Computed values

Task: estimate the TM result for Ca6PtAg (Amm2) (remark: doubtful: it includes the strain energy of another functional's geometry).
Answer: formation energy -0.28 eV/atom

Q: What does PET-OMAD-S (machine-learned potential) give for K2HgSnSSe3 (Cm)?
A: The formation energy is -0.68 eV/atom.

Q: What does r2SCAN give for SrScCuTe3 (P2_1/m)?
A: The formation energy is -1.31 eV/atom.

Task: estimate the SevenNet-l3i5 (machine-learned potential) result for Ta4Nb2C5N (Cm).
Answer: formation energy -0.34 eV/atom